Al2GaP3 (P3m1), neutral vacant Ga site (Va_Ga) (site 2 of 2), 48-atom cell by r²SCAN (remark: doubtful: the moment doesn't fit the electron count, so bands are partly filled on this k-mesh) => net μ_spin per cell 1.222 μB, highest spin magnetic moment among all atomic sites 0.371 μB
Ag3RuCa2O6 (C2/m), substitutional Zn impurity at the Ag site (Zn_Ag) (3-fold site), 1 in 9 by r2SCAN0 (remark: not the ground state) => net μ_spin per cell 8 μB, highest spin magnetic moment among all atomic sites 1.974 μB
ordered W0.25Mo0.75STe (Cm), neutral vacant Te site (Va_Te) (site 1 of 4), 24-atom cell by mTASK (remark: doubtful) => net μ_spin per cell 0.126 μB, highest spin magnetic moment among all atomic sites 0.543 μB
CoAsO4 (Imma), substitutional Sn impurity at the As site (Sn_As), 1 in 4 by r2SCAN+rVV10 => net μ_spin per cell 1 μB, highest spin magnetic moment among all atomic sites 0.177 μB